DFT results

1. ZrPtS$_{4}$ in No. 10, -4.5% uniaxial strain along [010], other dimensions held: PBE+D3(BJ) mean distance to the nearest neighbour 2.436 Å, shortest distance from Pt to its first shell of neighbours 2.399 Å, longest distance from Pt to its first shell of neighbours 2.444 Å
2. SnSiSSe$_{3}$, two-dimensional crystal: DFT (PBEsol) mean distance to the nearest neighbour 2.447 Å, height between the outermost atoms 3.012 Å, lattice constant a 3.598 Å, lattice constant b 6.244 Å, mean distance from the Si site to its 6 nearest neighbours 2.468 Å
3. Sr$_{2}$HfSnO$_{6}$ in No. 83, +2% biaxial strain in the (001) plane, other dimensions held: DFT (PBEsol) mean distance to the nearest neighbour 2.194 Å, shortest distance from Sr to its first shell of neighbours 2.668 Å, longest distance from Sr to its first shell of neighbours 2.904 Å
4. Sn3Ge3N8 in P-6, -3% biaxial strain in the (0001) plane, other dimensions held: DFT (PBEsol) mean distance to the nearest neighbour 1.879 Å, shortest distance from N to its first shell of neighbours 1.815 Å, longest distance from N to its first shell of neighbours 2.118 Å
5. TiCO$_{4}$ in No. 65, on the lattice of TiSiO4: DFT (PBEsol) mean distance to the nearest neighbour 1.794 Å, mean distance from the C site to its 6 nearest neighbours 1.767 Å
6. 1T-HfSe2 in P-3m1, +3.6% shear strain between [11-20] and [0001]: PBE+D3(BJ) mean distance to the nearest neighbour 2.666 Å, shortest distance from Se to its first shell of neighbours 2.666 Å, longest distance from Se to its first shell of neighbours 2.671 Å
7. ordered In$_{0.5}$Ga$_{0.5}$Te, two-dimensional crystal: DFT (PBE) mean distance to the nearest neighbour 2.675 Å, height between the outermost atoms 5.348 Å, lattice constant a 4.234 Å, lattice constant b 7.356 Å, mean distance from the Te site to its 3 nearest neighbours 2.791 Å
8. YHfN$_{2}$ in No. 123, on the lattice of LaHfN2: DFT (PBEsol) mean distance to the nearest neighbour 2.436 Å, mean distance from the Y site to its 6 nearest neighbours 2.442 Å
9. Rb3Cl2Br in P-3m1, on the lattice of Cs3Cl2Br: DFT (PBE) mean distance to the nearest neighbour 3.563 Å, mean distance from the Rb site to its first shell of neighbours 3.907 Å
10. PbZrBr$_{6}$, two-dimensional crystal, +3% biaxial strain in its plane: r2SCAN meta-GGA mean distance to the nearest neighbour 2.699 Å, height between the outermost atoms 3.073 Å, shortest distance from Pb to its first shell of neighbours 3.048 Å, longest distance from Pb to its first shell of neighbours 3.048 Å
11. K$_{2}$TaNbO$_{6}$ in No. 123, +1.5% shear strain between [110] and [001]: DFT (PBEsol) mean distance to the nearest neighbour 2.154 Å, shortest distance from Nb to its first shell of neighbours 1.992 Å, longest distance from Nb to its first shell of neighbours 1.993 Å
12. GaAlAsSb in No. 25, on the lattice of GaAlPSb: DFT (PBEsol) mean distance to the nearest neighbour 2.476 Å, mean distance from the As site to its 4 nearest neighbours 2.447 Å
13. HfSeO, two-dimensional crystal, +0.5% biaxial strain in its plane: DFT (PBEsol) mean distance to the nearest neighbour 2.298 Å, height between the outermost atoms 2.520 Å, shortest distance from Hf to its first shell of neighbours 2.132 Å, longest distance from Hf to its first shell of neighbours 2.132 Å
14. In$_{4}$CN$_{3}$ in No. 221, on the lattice of Hf4CN3: DFT (PBEsol) mean distance to the nearest neighbour 2.260 Å, mean distance from the In site to its 6 nearest neighbours 2.260 Å
15. tin monoxide, two-dimensional crystal, +2.4% uniaxial strain in its plane, at right angles to a shortest lattice vector: DFT (PBEsol) mean distance to the nearest neighbour 2.213 Å, height between the outermost atoms 2.352 Å, shortest distance from O to its first shell of neighbours 2.213 Å, longest distance from O to its first shell of neighbours 2.238 Å, transverse strain in the plane -2.545 %
16. PbCdO$_{2}$ in No. 8, on the lattice of SnCdO2: rev-vdW-DF2 mean distance to the nearest neighbour 2.240 Å, mean distance from the Pb site to its 4 nearest neighbours 2.394 Å
17. Cd$_{4}$Hg$_{2}$SeS$_{5}$ in No. 156, +4.5% biaxial strain in the (11-20) plane, other dimensions held: DFT (PBEsol) mean distance to the nearest neighbour 2.608 Å, shortest distance from Hg to its first shell of neighbours 2.612 Å, longest distance from Hg to its first shell of neighbours 2.634 Å
18. Pb2Al in I4/mmm, on the lattice of Sn2Al: DFT (PBE) mean distance to the nearest neighbour 3.058 Å, mean distance from the Pb site to its 13 nearest neighbours 3.349 Å
19. Zn2SnSe2Te in I4/mmm, on the lattice of Cd2SnSe2Te: DFT-LDA mean distance to the nearest neighbour 2.668 Å, mean distance from the Zn site to its 6 nearest neighbours 2.893 Å
20. LiBaBi in P-62m, +2% uniaxial strain along [0001], other dimensions held: DFT (PBE) mean distance to the nearest neighbour 3.361 Å, shortest distance from Bi to its first shell of neighbours 3.268 Å, longest distance from Bi to its first shell of neighbours 3.604 Å
21. PbSiSe3 in R3m, +1.6% biaxial strain in the (0001) plane, other dimensions held: rev-vdW-DF2 mean distance to the nearest neighbour 2.650 Å, shortest distance from Se to its first shell of neighbours 2.558 Å, longest distance from Se to its first shell of neighbours 2.778 Å
22. WTi$_{3}$O$_{8}$ in No. 10, +2.25% shear strain between [010] and [001]: DFT (PBEsol) mean distance to the nearest neighbour 1.939 Å, shortest distance from O to its first shell of neighbours 1.907 Å, longest distance from O to its first shell of neighbours 2.023 Å
23. W$_{2}$MoReS$_{8}$ in No. 25, +1.5% uniaxial strain along [100], other dimensions held: PBE+D3(BJ) mean distance to the nearest neighbour 2.396 Å, shortest distance from Re to its first shell of neighbours 2.365 Å, longest distance from Re to its first shell of neighbours 2.407 Å
24. GeSb$_{2}$S$_{4}$, two-dimensional crystal, -1% biaxial strain in its plane: rev-vdW-DF2 mean distance to the nearest neighbour 2.648 Å, height between the outermost atoms 10.16 Å, shortest distance from Ge to its first shell of neighbours 2.499 Å, longest distance from Ge to its first shell of neighbours 2.499 Å